Crystal; Space group; System; Theory; Remark; Result
wurtzite GaN doped with 4.17% B on the cation sites; -; zero stress, one Ga46B2N48 special quasirandom structure (SQS), single-domain; r2SCAN+rVV10; not checked against measurements; "piezoelectric tensor element e33 0.74 C/m2; piezoelectric tensor element e31 -0.42 C/m2; piezoelectric tensor element e15 -0.28 C/m2; clamped-film piezoelectric coefficient e31,f -0.60 C/m2"
amorphous MoO3 with 4.1 OH per nm² (a model of molybdenum's native oxide), carrying the product of Mo(CO)6 → Mo(CO)5* + CO; -; reaction Mo(CO)5* + H2 → Mo(CO)5(H2) (which leaves the surface), surface cell area 1.46 nm², p = 10 Pa; transition-state theory on HSE06-D3(BJ)//r2SCAN+rVV10; "not checked against measurements; from a constrained structure, not a true saddle; one patch of a glass that a learned potential made; the precursor's own reaction is doubtful; with estimated vibrations"; "Arrhenius Ea of the reaction from the adsorbed state at 250 °C 0.51 eV; log10 of the surface reaction rate constant relative to the adsorbed state, k in s⁻¹, T = 250 °C 7.4; log10 of the reaction probability per surface collision at 250 °C -5.1"
C adatom on Si-terminated tetragonal MoSi2(112); -; -; rev-vdW-DF2; the surface itself rearranges; "minimum adsorbate–surface C–Si distance 1.78 Å; minimum adsorbate–surface C–Mo distance 2.12 Å"
B-Ta2O5; -; Pd at an interstitial site; r2SCAN; -; "Bader charge of the Pd atom in charge state +4 1.50 e; Bader charge of the Pd atom in charge state +3 1.26 e; Bader charge of the Pd atom in charge state +1 0.67 e; Bader charge of the Pd atom in charge state 0 0.27 e"
an isolated pair of neutral K and Os atoms; -; lowest electronic state found, classical scattering by the repulsive part of the potential, by centre-of-mass energy; scalar-relativistic MP2; not checked against measurements; "momentum transfer cross-section σmt at a collision energy of 100 eV 4.14 Å²; momentum transfer cross-section σmt at a collision energy of 300 eV 2.63 Å²; momentum transfer cross-section σmt at a collision energy of 1000 eV 1.46 Å²"
amorphous multicomponent oxide with In, Ga and Zn cations in a mole ratio of 1:3:2; -; "Ga atom (bonded to 4 O; 2.11 Å from the defect) at an O vacancy holding one H (charge +1; as H on metal; the missing O was bonded to 2 Ga and 1 Zn; nearest metals Ga at 1.7 Å, Zn at 1.9 Å, Ga at 2.1 Å, Ga at 2.9 Å and In at 3.5 Å)"; LAK on r2SCAN geometries; "such values missed their lab check; a learned potential made the glass"; ⁷¹Ga quadrupolar coupling constant C_Q 24.4 MHz
H-covered Si(111) with one adatom bound to each topmost Si; -; "etch step (*Si)2Si(OH)2 + H2O(g) → (*Si)Si(OH)3 + *SiH (H2O breaking the Si-Si back bond; once the site has reacted with 1 H2O), simulation cell of 1.15 nm²"; rev-vdW-DF2//r2SCAN+rVV10; r2SCAN+rVV10 missed its lab check on barriers; "intrinsic activation barrier (referenced to the adsorbed reactants) 1.34 eV; TS energy relative to isolated reactants 0.87 eV; reverse barrier 1.48 eV"
Cu substituting for Si at the (211) twin boundary in C11b WSi2; -; most stable site, one solute atom per 0.85 nm²; r2SCAN; -; "nearest Si neighbor distance of the Cu solute 2.41 Å; nearest W neighbor distance of the Cu solute 2.74 Å; Bader charge of the Cu solute -0.01 e; copper solute atomic volume from Voronoi analysis 15.1 Å3"
a free-standing (101) film of 4 cation layers cut from polar orthorhombic (Pca21) HfO2; -; polar axis c, with 1 × (OH⁻ added on the positive face and H⁺ added on the negative face) per 36 Å² cell; r2SCAN+rVV10; not checked against measurements; "average bond distance in metal layer 1 counting from the positively polarised surface 2.070 Å; average bond distance in metal layer 2 counting from the positively polarised surface 2.157 Å; average bond distance in metal layer 3 counting from the positively polarised surface 2.137 Å; average bond distance in metal layer 4 counting from the positively polarised surface 2.068 Å"
H-terminated Ge(001)-(2×1); -; "band of the antisymmetric stretch of H bonded to two Ge (one mode per cell) at the reacting site after the step H* + H* → H2(g) (with both atoms from the first of two neighbouring top atoms that aren't dimerised (GeH-H and GeH-H); each site atom also has an outer H), in-plane cell area of 2.6 nm²"; PBEsol; "not checked against measurements; the product may have lower forms"; integrated IR absorption intensity per cell, polarised along the surface normal 0.0 km/mol
gas-phase reaction RhCp(CO)2 → RhCp(CO) + CO; -; -; r2SCAN-D4//PBE0-D3(BJ); "not checked against measurements; the program warned about an electronic state; a ground state's spin is unsure"; heat of reaction, ΔH, at 298 K 252.9 kJ mol⁻¹
InP; F-43m; slip by 1/2[1-10] on (111), in the shuffle set, with 10×10²⁰ free holes per cm³; r2SCAN; -; slip vector magnitude 4.177 Å